At the PBE level, VCrH (Cm, monoclinic) ((001) in-plane biaxial strain of +4.5%) shows an electronic DOS in a window of about ±0.2 eV centered on the Fermi energy of 0.641 states/eV per atom, a mean Fermi speed of 2.930 10⁵ m/s, a strain energy of 31.71 meV per atom and a mean in-plane stress (negative in compression) of 12.10 GPa.